Computed values

According to DFT-HSE06, the (010) surface plane of Li3TaO4 in C2/m (6.1 Å slab) has an electron affinity (EA) of 1.8 eV.

At the DFT-HSE06 level, a (110) film of BaPdTe (about 11 Å thick (on the ordered crystal's own axes)) shows an electron affinity (EA) of 2.6 eV.

At the DFT (LDA) level, the (110) surface of Bi4S3Se3 in Pmc21 (7.8 Å film) shows an electron affinity (EA) of 4.5 eV.

According to DFT-HSE06, the (100) surface of SrGeV2O8 in C2/m (8.4 Å film) has an electron affinity (EA) of 5.0 eV.

According to HISS, the (100) surface plane of In4AlPAs4 in I-4m2 (4.2 Å slab) has an electron affinity (EA) of 3.4 eV.

According to DFT-r2SCAN, the (100) surface plane of Rb3AuSn4 in Pmmn (7.1 Å slab) has an electron affinity (EA) of 1.9 eV.

According to DFT-HSE06, the (11-20) surface of Cs2SiH6 in P-3m1 (5.7 Å film) has an electron affinity (EA) of 1.5 eV.

According to DFT-r2SCAN, the (010) surface plane of InBNP in Cm (4.5 Å slab) has an electron affinity (EA) of 4.3 eV.

According to DFT-r2SCAN, the (001) surface of SrAuP in P213 (9.8 Å film) has an electron affinity (EA) of 3.5 eV.

At the DFT-PBEsol level, the (001) surface plane of InGa2AlSe6 in C2/c (13.0 Å slab) shows an electron affinity (EA) of 4.9 eV.

According to r²SCAN+D3(BJ), an isolated sheet of WSTe in Imm2 (1L) has an electron affinity (EA) of 3.8 eV.

According to DFT-PBEsol, a neutral N-on-C antisite in a sheet of CoC4N2H4Cl2 (26-atom cell) (remark: doubtful) has an electron affinity (EA) of 4.1 eV.

At the AM05 level, the (11-20) surface of MgZn2O3 in P-3m1 (9.0 Å film) shows an electron affinity (EA) of 3.7 eV.

At the DFT-HSE06 level, an isolated sheet of In2PbF4 in I4/mmm (2L) shows an electron affinity (EA) of 3.2 eV.

According to TASK, the (101) surface plane of Cs2TeCl4Br2 in I4/mmm (12.2 Å slab) has an electron affinity (EA) of 2.8 eV.

According to DFT-r2SCAN, the (010) surface plane of Al5NAs4 in Cm (3.8 Å slab) has an electron affinity (EA) of 3.4 eV.